With DFT (PBEsol), we obtain for NbFeIrNi (Pmmm) a volume per atom of 13.0 A^3/atom.
With r2SCAN meta-GGA, we obtain for HfMo<sub>2</sub>CrN<sub>4</sub> (P3m1) a volume per atom of 10.3 A^3/atom.
Calculations on TiPtPb (F-43m) with PET-OMAD-S (machine-learned potential) yield a polycrystalline longitudinal elastic wave velocity v<sub>l</sub> of 3.982 km s⁻¹, a polycrystalline transverse sound velocity of 1.907 km s⁻¹ and a Debye temperature (elastic) of 233.5 K.
With AM05, we obtain for TiVPd<sub>4</sub> (C2/m) a DOS within ~0.2 eV of E<sub>F</sub> of 0.910 states/eV per atom.